Calculations on the reaction O-[C3H9Si]* + Cu(dmap)2 → O-Cu(dmap)* + [C3H9Si]dmap (Cu(dmap)2 = bis(1-dimethylamino-2-propoxo)copper) at a full inhibitor layer of (dimethylamino)trimethylsilane (bound by SiMe3(NMe2) + H* → SiC3H9* + C2H7N; 2.8 per nm²), less one molecule per cell, on a-SiO2 (4.1 OH/nm²) (simulation cell cross-section 1.45 nm²) with r2SCAN+rVV10 (remark: an unconfirmed saddle; one patch of a glass that a learned potential made; the slab has a lower form) yield a Bader charge of the reacting Si atom at the transition state of 3.01 e and a Bader charge of the reacting Cu atom at the transition state of 1.12 e.